Simulation summary

r2SCAN+rVV10 run on freestanding HfO₂ membrane with (001) faces and 4 cation layers, derived from the monoclinic P21/c polymorph, with 2 × (O replaced by 2 F) on each face per 26 Å² cell (remark: not checked against measurements; the k-mesh can miss a band edge) finished: average bulk-based EA of the two surfaces = 4.95 eV
r2SCAN+rVV10 run on a free-standing (001) film of 6 cation layers cut from non-polar orthorhombic (Pbcn) Hf0.5Zr0.5O2, indexed on a 5.0 × 5.7 × 5.2 Å cell, Hf and Zr in alternate planes, with 2 H2O taken up on each face per 28 Å² cell (remark: not checked against measurements; sensitive to the arrangement of H; the k-mesh can miss a band edge) finished: average bulk-based EA of the two surfaces = 1.94 eV
one-shot HSE06 on r2SCAN+rVV10 orbitals and geometries run on unsupported 6-cation-layer (010) slab cleaved from ferroelectric o-ZrO₂ (Pca21), polar axis c, with 1 × (O replaced by 2 F) on each face per 27 Å² cell (remark: not checked against measurements; the k-mesh can miss a band edge) finished: average bulk-based EA of the two surfaces = 4.00 eV